Simulation summary

transition-state theory on r²SCAN+rVV10 gives the reaction Si-H* + AlMe2Cl → Si-Me* + AlHMeCl (ligand's swap with surface hydrogen) on 2×1-reconstructed Si(100) surface with each dimer atom capped by a single hydrogen atom (A_cell = 1.18 nm²) (remark: not checked against measurements) a log10 of the barrier-crossing rate in s⁻¹ per vacant site from the gas phase at 100 °C and 1 Torr of -7.8, a log10 of the barrier-crossing rate in s⁻¹ per vacant site from the gas phase at 200 °C and 1 Torr of -6.2, a log10 of the barrier-crossing rate in s⁻¹ per vacant site from the gas phase at 300 °C and 1 Torr of -5.2, a log10 of the barrier-crossing rate in s⁻¹ per vacant site from the gas phase at 400 °C and 1 Torr of -4.5, a base-10 log of the elementary-step rate constant, in s⁻¹, from the adsorbed initial state at 100 °C of -3.3 and a base-10 log of the elementary-step rate constant, in s⁻¹, from the adsorbed initial state at 200 °C of -0.3. transition-state theory on RPBE//r²SCAN+rVV10 predicts that the reaction Ge-H* + AlCl3 → Ge-Cl* + AlHCl2 (ligand's swap with surface hydrogen) on H-covered Ge(100)-(2×1) at 1 ML (one H per dimer atom) (in-plane supercell area 1.28 nm²) (remark: not checked against measurements) has a log10 r (r in s⁻¹ per free site), from the gas phase at 1 Torr and 100 °C of -9.3, a log10 r (r in s⁻¹ per free site), from the gas phase at 1 Torr and 200 °C of -7.0, a log10 r (r in s⁻¹ per free site), from the gas phase at 1 Torr and 300 °C of -5.5 and a log10 r (r in s⁻¹ per free site), from the gas phase at 1 Torr and 400 °C of -4.5.